Task: estimate the rev-vdW-DF2 result for the band of the rock of SiH3 bonded to Si (2 modes per cell) at the reacting site after the step Si2H6(g) → SiH3* + SiH3* (at neighbouring atoms of two dimers in one row (bare Si and bare Ge)) on (001) face of silicon (2×1 structure, rest of the surface covered with H) (2.4 nm² per periodic cell) (remark: the product may have lower forms).
Answer: mean harmonic wavenumber weighted by IR intensity 501 cm⁻¹

Task: estimate the r²SCAN+rVV10 result for the band of the O-H stretch of hydrogen-bonded OH bonded to Si (one mode per cell) at the reacting site before the step O-H* + O-HfCl3* → (O)2HfCl2* + HCl (earlier: HfCl4 binds at O-H and loses Cl as HCl) on amorphous SiO2 slab bearing 4.1 OH per square nanometer of surface (1.5 nm² per periodic cell) (remark: such values missed their lab check in r2SCAN+rVV10; one small patch, and a learned potential made the glass).
Answer: harmonic frequency 3529 cm⁻¹ and harmonic frequency with H replaced by D 2575 cm⁻¹